crystal; space group; functional; result
silver tin selenide (Ag3SnSe4); I-42m; r²SCAN+rVV10; "nearest neighbours (Sn–Se) 2.56 Å; nearest neighbours (Ag–Se) 2.59 Å"
cesium mercury telluride (Cs2HgTe2); I4/mmm; r²SCAN+rVV10; "nearest neighbours (Hg–Te) 2.60 Å; nearest neighbours (Cs–Te) 3.77 Å"
V2CoIr2CuAl2; P-4m2; r2SCAN; "nearest neighbours (V–Co) 2.56 Å; nearest neighbours (V–Ir) 2.56 Å; nearest neighbours (Cu–Al) 2.57 Å; nearest neighbours (Ir–Al) 2.57 Å"
Cs4ZnH6; Cm; r²SCAN+rVV10; "nearest neighbours (Zn–H) 1.65 Å; nearest neighbours (Cs–H) 2.83 Å"
Y-Sc-Al compound YScAl2; P4/mmm; r2SCAN; "nearest neighbours (Sc–Al) 2.93 Å; nearest neighbours (Y–Al) 3.12 Å"
Ag2Au4Zn9; P-3m1; r2SCAN; "nearest neighbours (Au–Zn) 2.55 Å; nearest neighbours (Zn–Zn) 2.59 Å; nearest neighbours (Ag–Zn) 2.70 Å"
lithium gold titanium telluride (LiAu3TiTe4); P-43m; r²SCAN+rVV10; "nearest neighbours (Ti–Te) 2.69 Å; nearest neighbours (Au–Te) 2.71 Å; nearest neighbours (Li–Te) 2.77 Å"
TiFeRuGe; F-43m; r2SCAN; "nearest neighbours (Fe–Ge) 2.56 Å; nearest neighbours (Ti–Fe) 2.56 Å; nearest neighbours (Ti–Ru) 2.56 Å"
C18H26K2N2O4S4; P-1; r²SCAN+rVV10; "nearest neighbours (O–H) 0.97 Å; nearest neighbours (C–H) 1.08 Å; nearest neighbours (C–N) 1.36 Å; nearest neighbours (C–C) 1.39 Å; nearest neighbours (C–S) 1.71 Å; nearest neighbours (K–O) 2.68 Å"
Ca-Mg-Ni compound CaMg2Ni2; I4/mmm; r2SCAN; "nearest neighbours (Ni–Ni) 2.24 Å; nearest neighbours (Mg–Ni) 2.63 Å; nearest neighbours (Ca–Ni) 3.14 Å"
Ba8Zr3Sb4O24; I4/mmm; r2SCAN; "nearest neighbours (Sb–O) 1.90 Å; nearest neighbours (Zr–O) 2.09 Å; nearest neighbours (Ba–O) 2.76 Å"
Nb3SI3Cl4; P3m1; r²SCAN+rVV10; "nearest neighbours (Nb–S) 2.39 Å; nearest neighbours (Nb–Cl) 2.43 Å; nearest neighbours (Nb–I) 2.86 Å"